formula  space group  system  functional  electronic DOS in a window of about ±0.2 eV centered on the Fermi energy [states/eV per atom]  ΔE vs. the undeformed cell [meV per atom]  avg. in-plane stress (+ = tension) [GPa]
BaHfBi2  R-3m  +1% biaxial strain in the (0001) plane  HSE06 hybrid DFT  0.148  1.593  0.746